Fe2Pt8Co5Ni (I-42m) by PBE => ρ_calc 15.47 g cm⁻³, mean nearest-neighbour distance 2.608 Å, cell parameter a 5.364 Å, unit cell dimension c 15.11 Å, Ni–neighbour distance averaged over the 12 closest atoms 2.624 Å, Co–neighbour distance averaged over the 12 closest atoms 2.667 Å
GaTe (R3m), freestanding sheet, 3-layer slab by r2SCAN+D3(BJ) (remark: doubtful) => electron affinity (EA) 3.94 eV
C40 TaSi2(0001) slab, thickness t = 13.1 Å by PET-MAD-S 1.6 (machine-learned potential) => surface energy per unit area 2.25 J m-2
gamma-SnF2 (P41212), (101) surface, 8.6 Å film by MS2 (remark: doubtful: it includes the strain energy of another functional's geometry) => surface energy per unit area 0.12 J m-2
SrMg2N2(11-20) slab (P-3m1), thickness t = 7.3 Å by HSE06 => theoretical band-gap energy 1.49 eV
FePtNi2 (Pmmm), (110) surface, 6.3 Å film by LDA => D(E) averaged from about 0.2 eV below to about 0.2 eV above EF 1.061 states/eV per atom, near-EF spin polarization -71.52 %, highest spin magnetic moment among all atomic sites 3.035 Bohr magnetons
Al2NP (R3m) by LDA (remark: doubtful: it includes the strain energy of another functional's geometry) => E_form -0.85 eV per atom
WMoGeSi3 (P4mm), Re_Mo, 1 of 4 replaced by r2SCAN => D(E) averaged from about 0.4 eV below to about 0.4 eV above EF 0.140 states/eV per atom
Zr2Si (I4/mcm) by PBEsol => D(E) averaged from about 0.2 eV below to about 0.2 eV above EF 0.536 states/eV per atom
IrPd3 (Pm-3m) by PBE => ρ_calc 14.16 g cm⁻³, mean nearest-neighbour distance 2.768 Å, cell parameter a 3.914 Å, Pd–neighbour distance averaged over the 12 closest atoms 2.768 Å, Ir–neighbour distance averaged over the 12 closest atoms 2.768 Å
AuYS2 (P3m1), (11-20) surface, 8.8 Å film by r2SCAN (remark: doubtful: the cells may differ in a second way, such as a distortion that only some of them made, so their differences needn't come from the stated change) => surface energy per unit area 0.16 J m-2
Cd3ZnS2Se2(11-20) slab (R3m), thickness t = 10.3 Å by PBE+D3 => IP 5.82 eV
M-type LuTaO4 (C2/c) by HSE06@PBE => theoretical max. energy gap near EF 5.924 eV, theoretical energy gap between occupied and unoccupied states 5.924 eV
InVO4 (Cmcm) by PBEsol (remark: doubtful: it includes the strain energy of another functional's geometry) => E_form -2.05 eV per atom
LiHS (Pmc21), Vac_S^0 (site 2 of 2), vs. pure elements, 24 atoms/cell by PBEsol => defect formation energy 2.26 eV
Ge2BiSbTe5(010) slab (Cm), thickness t = 6.2 Å by PBE => IP 4.58 eV
δ-AuSn (P63/mmc), Pd_Au, 25% Pd doping by rev-vdW-DF2 => D(E) averaged from about 0.4 eV below to about 0.4 eV above EF 0.369 states/eV per atom
SnGe2O6 (C2) by PBE => ρ_calc 4.247 g cm⁻³, mean nearest-neighbour distance 1.788 Å, cell parameter a 9.379 Å, lattice parameter b 5.046 Å, unit cell dimension c 5.948 Å, conventional unit cell angle β 90.25 °
SnSiO4 (P21) by SevenNet-0 (machine-learned potential) => ΘD (elastic) 343.0 K
rutile-type ZrO2, N_O, 1 of 16 replaced by r2SCAN => net spin magnetisation per cell 1 Bohr magnetons, highest spin magnetic moment among all atomic sites 0.657 Bohr magnetons
In2CO(11-20) slab (R3m), thickness t = 7.4 Å by WC => IP 4.75 eV
CsY, (10-10) slab, ~8 Å thick, outermost Cs replaced by Rb by r2SCAN => vacuum work function 2.30 eV
half-Heusler TiCoSb(110) slab, thickness t = 6.2 Å by r2SCAN => electron affinity (EA) 4.18 eV
Cs2PdPt2Se4 (Fmmm) by HSE06@PBE => theoretical band-gap energy 1.68 eV